With r²SCAN-D4//ωB97X-D3(BJ), we obtain for the Mg(SiH$_3$)⁺ + Cl + 2e⁻ channel in electron ionization of gaseous Mg(SiH$_3$)Cl (remark: not checked against measurements) a thermodynamic energy threshold E$_{thr}$ at 0 K of 11.41 eV.